DFT results

We ran PBEsol + a wind-force scattering model on the impurity-diffusion jump of one antimony atom into a neighboring tungsten vacancy in W (Im-3m, No. 229) (2.74 Å jump with fractional vector 0.5, 0.5, 0.5) (remark: the same calculation in r2SCAN missed its lab check; its sign is often wrong in transition metals) and found that its electron-wind coefficient K = Z*_wind ρ for current along the jump (negative for a push along the electron flow) is 61 micro-ohm cm.

When the exchange of a host Al atom with a neighboring Al vacancy in ZrAl intermetallic (Cmcm, No. 63) (3.37 Å jump with fractional vector 1, 0, 0) is calculated with r2SCAN + a wind-force scattering model (remark: this method missed its lab check; not relaxed in its magnetic state; the calculated sign isn't robust; its sign is often wrong in transition metals), the electron-wind coefficient K = Z*_wind ρ for current along the jump (negative for a push along the electron flow) is 71 micro-ohm cm.